First-principles data

V3Mo intermetallic (Fm-3m) by MACE-MPA-0 (machine-learned potential) => volume 14 Å³/atom
BaVRuO6 (barium vanadium ruthenium oxide) (P312) by r²SCAN (remark: not the ground state) => volume 14 Å³/atom
Y2ScCu3 intermetallic (P4/mmm) by SevenNet-l3i5 (machine-learned potential) => volume 20 Å³/atom
TiTa2Ru5Al2 intermetallic (P4/mmm) by GGA-PBEsol => volume 14 Å³/atom
V5RhPt4 intermetallic (P4/mmm) by PET-OMAD-S (machine-learned potential) => volume 14 Å³/atom
Ga2AlInAs3Sb (Cm) by GGA-PBEsol => volume 26 Å³/atom
Ru4Ir4Co (I4/mmm) by PET-OMat-S (machine-learned potential) => volume 14 Å³/atom
Sc2Hf2BiAs (scandium hafnium bismuth arsenide) (Imma) by PET-OMAD-S (machine-learned potential) => volume 21 Å³/atom